Q: What does rev-vdW-DF2 give for AlH(CH3) adsorbed on Al/Co-terminated CoAl(110)?
A: The shortest Al-Co distance (adsorbate Al, surface Co) is 2.33 Å, the shortest bond from adsorbate Al to surface Al is 2.80 Å, the shortest H-Co distance (adsorbate H, surface Co) is 1.53 Å, the length of the Al–C bond in the adsorbed state is 1.95 Å, the length of the C–H bond in the adsorbed state is 1.10 Å and the length of the Al–H bond in the adsorbed state is 1.99 Å.